Simulation summary

Crystal, Case, Theory, Remark, Quadrupole coupling C_Q of ⁷¹Ga [MHz]
low-density a-InGaZnO4 (ρ = 4.75 g/cm³), "Ga atom (bonded to 4 O; 3.14 Å from the defect) at interstitial H (charge -1; as H on metal; nearest metals In at 1.8 Å, Ga at 2.7 Å, Zn at 2.8 Å, Ga at 3.1 Å and In at 3.3 Å)", LAK on r²SCAN geometries, such values missed their lab check; a learned potential made the glass; usually not the lowest form at this charge, -10.7
amorphous Ga2O3, "Ga atom (bonded to 5 O at 1.85 to 2.02 Å) (the 2nd highest in coupling of 3 such), defect-free, quenched sample 2", LAK on r²SCAN geometries, such values missed their lab check; a learned potential made the glass, -12.6